PBEsol ΔSCF on r2SCAN+rVV10 geometries predicts that a surface Mo atom (bonded to 10 Mo, and to O of the adsorbate; 0.2 Å above the adsorbate-free surface's top heavy atom; one of 2 alike) beside intact adsorbed W(CO)6 on pristine molybdenum (110) substrate (0.89 nm⁻² coverage) (remark: its lab check passed, but had no case like this; partly dissociated, with a bond stretched by over 18%) has a BE(Mo 3d5/2) relative to the Fermi edge with single-line experimental calibration of 227.79 eV and a Mo 3d5/2 chemical shift referenced to the substrate's own Mo 3d5/2 line of -0.11 eV.